Computed values

| Formula | Symmetry | System | Theory | Remark | Result | expt. |
|---|---|---|---|---|---|---|
| HgInBiSe | No. 160 | - | r2SCAN meta-GGA | - | cell volume per atom 34.4 Å^3/atom | - |
| Mo3Co2Ni | P-6m2 | on the lattice of Mo3Ru2Ni | vdW-DF-cx | - | average DOS within approximately ±0.2 eV of the Fermi level 1.115 states/eV per atom; spin polarization P close to the Fermi level -9.14 %; largest on-site spin moment 0.632 μ_B | - |
| ordered Sc₀.₅Al₀.₂₅Ga₀.₂₅N | No. 12 | biaxially strained by +2.4% in the (001) plane | DD-r²SCANH | - | calculated band gap Eg 2.49 eV | - |
| Zn₃Si | No. 194 | cell parameters taken from Cu₃Si | r²SCAN+SOC | - | average DOS within approximately ±0.2 eV of the Fermi level 0.303 states/eV per atom | - |
| ordered Si₀.₅Sn₀.₅ | No. 8 | at 1.5 gigapascals | r2SCAN meta-GGA | - | lowest Γ-point phonon frequency excluding acoustic modes (imaginary reported as negative) 48.14 cm⁻¹ | - |
| Mg₃V₂O₈ | No. 64 | +2.4% uniaxial strain parallel to [001] | r2SCAN meta-GGA | - | calculated direct band gap 3.720 eV | unstrained Mg3V2O8 (Cmce): optical gap 3.85 eV (fundamental absorption boundary, optical absorption) |
| Ba3AlO5 | I4/mcm | - | AM05 | - | average DOS within approximately ±0.4 eV of the Fermi level 0.815 states/eV per atom | - |
| TaAl₂Cu | No. 123 | - | DFT-LDA | without LO-TO splitting | highest Γ-point phonon frequency 386 cm⁻¹ | - |
| Li₂CdI₄ | No. 65 | - | HSE06 hybrid DFT | - | calculated band gap Eg 3.16 eV | - |
| Zr₂Pd₄ZnAl | No. 164 | - | r²SCAN+rVV10 | - | cell volume per atom 16.8 Å^3/atom | - |
| Ba2NCl | R-3m | - | DFT (PBEsol) | - | cell volume per atom 26.7 Å^3/atom | - |
| Ti8Mo2NiPt | I4/mmm | -1.5% biaxial strain in the (100) plane | DFT (PBEsol) | - | unit cell dimension c 18.54 Å; ρ 7.609 g/cc; mean nearest-neighbor separation 2.629 Å; shortest center-to-vertex distance in the Ti coordination polyhedron 2.624 Å; distance from Ti to its farthest first-shell neighbor 3.166 Å; perpendicular strain ε⊥ along the (100) normal 1.736 % | - |
| Ti4N | Pm-3m | on the lattice of Zr4N | r2SCAN meta-GGA | - | total magnetic moment per atom 0.23 μB/atom | - |
| ordered In₀.₇₅Ga₀.₂₅Bi | No. 121 | - | HSE06 hybrid DFT | doubtful: it includes the strain energy of another functional's geometry | formation enthalpy -0.06 eV atom⁻¹ | - |
| CaZn₃Te₄ | No. 6 | - | HSE06 hybrid DFT | - | calculated direct band gap 1.917 eV | - |
| LaHf₂Zn | No. 123 | - | r2SCAN meta-GGA | - | phonon-limited basal-plane resistivity at 300 K 39.88 μΩ·cm; c-axis ρe-ph at 300 K 62.21 μΩ·cm; λ 0.511; electronic mean free path at T = 300 K 4.174 nm | - |